| formula | space group | system | functional | remark | result |
|---|---|---|---|---|---|
| AlAs | - | C substitutional on As (CAs), [defect] = 1×10²⁰ cm⁻³, q = -1, ignoring scattering from mobile carriers | HSE06 (partly with r2SCAN force constants) + T-matrix and Boltzmann transport | the same calculation in r2SCAN missed its lab check on dopants that give free carriers; the defect's scattering is probably a little low | lattice thermal conductivity at 300 K (free paths limited by boundaries to 20 nm) 6.88 W/(m K); lattice thermal conductivity at 300 K (free paths limited by boundaries to 100 nm) 15.0 W/(m K); lattice thermal conductivity at 300 K (free paths limited by boundaries to 1000 nm) 30.7 W/(m K) |
| amorphous In-Ga-Zn-O (In:Ga:Zn = 10:1:1) | - | Ga atom (neighbours O at 1.86, 1.87, 1.90, 2.00 and 2.12 Å; nearest metal In at 3.05 Å), quenched sample no. 1, free of defects | HSE06 ΔSCF on r2SCAN geometries | not checked against measurements; a learned potential made the glass | core-level Ga 2p binding-energy shift (relative to its element's mean in the defect-free film) -0.03 eV |
| dissociative electron capture by gaseous Ti(SiH3)Cl3 to form the TiCl3⁻ anion and neutral SiH3 | - | - | B2GP-PLYP-D3(BJ)//ωB97X-D3(BJ) | not checked against measurements | thermochemical threshold energy at 0 K -0.15 eV |
| Si on Hf's site in a stack of monoclinic HfO2(010) between Mo(110) electrodes with 5.6 more O per nm² | - | 3.1 Å from the electrode's outer plane at interface 1, in the monoclinic HfO2, at a site bonded to 7 O, 9.4×10¹³ per cm² | DFT-r2SCAN | one site in one model; includes another atom's leaving its site; not checked against measurements | formation energy at the electrode's Fermi level (against Si and hcp Hf) 3.67 eV |
| Cl at an interstitial site in amorphous In-Ga-Zn oxide (In:Ga:Zn = 3:2:1 at. ratio) | - | at a site where it rests at charge -1 as a chloride ion, with Cl bonded to Ga at 2.41 Å, Zn at 2.63 Å, In at 2.68 Å, Fermi level at the conduction band minimum, against ½Cl2 | HISS | a learned potential made the glass; not checked against measurements; one site in one model | formation energy (charge -1) -1.31 eV |
| Ga vacancy near the interface of Al2O3 on GaN(0001) | - | 6.1-Å depth in GaN relative to interface 1, (0001) (Ga-polar) GaN face adjoining Al2O3, bonded to 4 N atoms | TASK | one site in one model; a metastable level in HSE06; a broken-symmetry spin state; the same calculation in HSE06 missed its lab check | transition level above valence band of GaN (+1/0) 0.04 eV |
| gas-phase reaction WCl3(NH2)3 → WCl2(NH2)3 + Cl | - | - | CCSD(T)//PBE0-D3(BJ) | - | bond dissociation enthalpy at 298 K 231.7 kJ/mol |
| the gas-phase reaction Hf(NMe2)4 + NH3 → Hf(NH2)(NMe2)3 + HNMe2 | - | - | transition-state theory on ωB97M(2)//PBE0-D3(BJ) | not checked against measurements; the barrier from the reactants' complex may be much higher | log10 of the rate per molecule in s⁻¹ under 100 Pa of the co-reactant (200 °C) -0.1; log10 of the rate per molecule in s⁻¹ under 100 Pa of the co-reactant (300 °C) 0.3; log10 of the rate per molecule in s⁻¹ under 100 Pa of the co-reactant (400 °C) 0.6 |
| methylated amorphous SiO2 with 2.8 Si-CH3/nm² and 1.4 OH/nm² (model of SiOCH) | - | reaction O-H* + TiCl4 → O-TiCl3* + HCl, supercell area of 1.45 nm² | optB88-vdW//r2SCAN+rVV10 | r2SCAN+rVV10 missed its lab check on barriers; one patch of a glass that a learned potential made; the slab may have a lower form | activation barrier (from the adsorbed state) 0.55 eV; transition-state energy (relative to the separated reactants) -0.10 eV |
| amorphous Al2O3 with 7.2 OH per nm² | - | reaction O-H* + MoO2Cl2 → O-MoO2Cl* + HCl at a full inhibitor layer of butylphosphonic acid (bound by BuPO3H2 + OH* → PC4H10O3* + H2O; 5.4 per nm²), less one molecule per cell,, 1.11 nm² cell | r2SCAN+rVV10 | one patch of a glass that a learned potential made; the reference layer relaxed to a lower form; the slab has a lower form | reacting H-Cl distance at the transition state 1.33 Å; reacting Mo-O distance at the transition state 1.96 Å; reacting O-H distance at the transition state 1.75 Å; reacting Mo-Cl distance at the transition state 2.96 Å |
| gas-phase reaction Zr(CH3O)(MeCp)2(CH3) → Zr(cyclo[C(CH2)CHCHCHCH])(MeCp)(CH3) + CH3OH | - | - | transition-state theory on r2SCAN-D4//PBE0-D3(BJ) with Lindemann falloff | the same calculation in ωB97M-V missed its lab check on main-group rates; the saddle lies below the separated products | log10 of the rate constant in s⁻¹ (300 °C, in 100 Pa of N2) -4.0 |
| gaseous SOF2 | - | name: thionyl fluoride | ωB97X-D3(BJ) | - | zero-point energy 0.266 eV |
| gas-phase reaction Hf(CH3)2Cp2 → Hf(CH3)2Cp + Cp | - | - | a collision-limit estimate on ωB97M(2)//PBE0-D3(BJ) with Lindemann falloff | not checked against measurements | log10 of an upper bound on the rate constant in s⁻¹ (300 °C, in 100 Pa of N2) -19.9 |
| BLuNi4 | P6/mmm | after r2SCAN structural relaxation | LAK | - | mean Fermi velocity 4.34 ×10⁵ m/s |
| dissociative attachment of an electron to an isolated Zn(OAc) molecule yielding OAc⁻ and atomic Zn | - | - | PBE0-D3(BJ)//ωB97X-D3(BJ) | not checked against measurements | thermochemical threshold energy at 0 K -1.05 eV |
| the gas-phase reaction PF3 + NH3 → PF2(NH2) + HF | - | - | r2SCAN-D4//PBE0-D3(BJ) | not checked against measurements | reaction enthalpy at 298 K 51.2 kJ/mol |
| amorphous In-Ga-Zn-O (In:Ga:Zn = 2:1:1) | - | Zn atom (bonded to 3 O and 1 H; to 4 O without the defect; 1.94 Å from the defect) at an O vacancy holding two H (charge 0; as two H on metals; the missing O was bonded to 3 In and 1 Zn; nearest metals In at 2.0 Å, In at 2.2 Å, In at 2.3 Å, Zn at 3.1 Å and Ga at 3.6 Å) | DFT-r2SCAN | not checked against measurements; a learned potential made the glass; with the core hole its sign may differ | initial-state Zn 1s binding-energy shift (relative to its element's mean in the defect-free film) 0.90 eV; initial-state Zn 1s binding-energy shift (relative to the same atom without the defect) 1.01 eV |
| initially bare bixbyite In2O3(111), after replacing 10.1 O per nm² by S | - | cell area 1.78 nm² | r2SCAN+rVV10 | a rebuilt layer, which a real surface needn't reach | mean Bader charge before the modification (lifted surface In bonded to 4 S of the added atoms) 1.89 e; mean Bader charge after the modification (lifted surface In bonded to 4 S of the added atoms) 1.33 e |
| amorphous In-Ga-Zn oxide (In:Ga:Zn = 1:2:1) | - | O atom (bonded to 1 In, 2 Ga and 1 Zn; to 1 In and 2 Ga without the defect; 3.95 Å from the defect) at an O vacancy holding one H (charge +1; as H on metal; the missing O was bonded to 1 In, 1 Ga and 1 Zn; nearest metals Ga at 1.7 Å, Zn at 1.9 Å, In at 2.9 Å, Zn at 3.5 Å and Ga at 3.5 Å) | DFT-r2SCAN | not checked against measurements; a learned potential made the glass; includes a lasting rearrangement of the glass; without the cell's charged background, about 0.2 eV higher per unit of positive charge; with the core hole its sign may differ | initial-state O 1s binding-energy shift (relative to its element's mean in the defect-free film) 0.27 eV; initial-state O 1s binding-energy shift (relative to the same atom without the defect) 0.14 eV |
| O vacancy next to 2 substitutional N on 2 neighboring O sites, near the interface of amorphous HfO2 on amorphous InGa3Zn2O8 | - | within non-crystalline InGa3Zn2O8, 0.7 Å from interface no. 1 | DFT-HSE06 | one site in one model; one charge is only metastable; the defect moves or rebonds away from this site; includes a wider rearrangement of the stack; this method missed its lab check | transition level above valence band of amorphous InGa3Zn2O8 (0/-1) 6.16 eV; transition level above valence band of amorphous InGa3Zn2O8 (0/-2) 4.49 eV |
| C on O's site in free-standing monolayer SnO | - | - | DFT-HSE06 | such values missed their lab check | transition level above valence band (+2/+1) 0.70 eV; transition level below conduction band (+2/+1) 3.29 eV; transition level relative to the vacuum level (+2/+1) -5.40 eV; transition level above valence band (+1/0) 1.40 eV; transition level below conduction band (+1/0) 2.59 eV; transition level relative to the vacuum level (+1/0) -4.70 eV |
| LiNbO3 | R3c | LiNbO3-type structure, in tension along [10-11], other stresses relaxed | DFT-r2SCAN | past the first instability in r2SCAN | transverse strain (perpendicular to the load and to [-12-10], at 9.4% tensile strain) -1.9 % |
| bare (0001)-oriented cobalt surface | - | ordered monolayer of the thiol C11H24S (R-SH → RS* + ½ H2, R = undecyl), 5.44 molecules/nm², 2 per cell | r2SCAN+rVV10 on rev-vdW-DF2 geometries | this kind of calculation missed its lab check; such changes were mostly too negative | change in work function on coating -1.75 eV |
| Al3CZr5 | P63/mcm | after r2SCAN structural relaxation | DFT-PBEsol | - | product ρλ of resistivity and mean free path (constant mean free path, along a) 36.4 ×10⁻¹⁶ Ω m²; product ρλ of resistivity and mean free path (constant mean free path, along c) 7.40 ×10⁻¹⁶ Ω m²; product ρλ of resistivity and mean free path (constant mean free path, from the conductivity's mean over directions) 15.8 ×10⁻¹⁶ Ω m² |